Computed values

The Mn_Mo–Mn_Mo defect pair in Mo (space group Im-3m, cubic) (108-site supercell, 2.78 Å apart, on lattice sites 2.73 Å apart, sharing no host neighbours, parallel moments) was studied in PBEsol on rescaled r²SCAN geometries (remark: the same calculation in r2SCAN missed its lab check on indium's pairs in Cu and Ag; the functionals find different magnetic states), where its binding energy of the complex (positive if association is favoured) equals 0.106 eV.

The substitutional Mn-Cl pair (both on Cu sites) in Cu (space group Fm-3m, cubic) (108-site supercell, 4.44 Å apart, on lattice sites 4.37 Å apart, sharing 2 host neighbours) was studied in RPBE on rescaled r²SCAN geometries (remark: the same calculation in r2SCAN missed its lab check on indium's pairs in Cu and Ag), where its binding energy of the complex (positive if association is favoured) equals 0.029 eV.

A pair of substitutional tungsten (replacing ruthenium) and interstitial nitrogen atoms in Ru (space group P63/mmc, hexagonal) (96-site supercell, 4.56 Å apart, sharing 1 host neighbour, N beside 6 Ru) was studied in RPBE on rescaled r²SCAN geometries (remark: not checked against measurements; may not be converged with the k-mesh), where its binding energy of the complex (positive if association is favoured) equals 0.008 eV.